First-principles data

Calculations on GaAlSe3 (space group R3c) with SevenNet-0 (machine-learned potential) yield a C44 of 10.66 GPa, a Poisson's ratio (Voigt–Reuss–Hill average) of 0.409, a speed of sound (longitudinal, polycrystalline) of 4.245 km/s, a speed of sound (shear waves, polycrystal) of 1.662 km/s and a ΘD (elastic) of 200.7 K.
Calculations on AgZnPO4 (space group I-4) with GGA-PBEsol yield a C44 of 21.50 GPa, a Poisson's ratio (Voigt–Reuss–Hill average) of 0.399, a speed of sound (longitudinal, polycrystalline) of 4.808 km/s, a speed of sound (shear waves, polycrystal) of 1.968 km/s and a ΘD (elastic) of 275.0 K.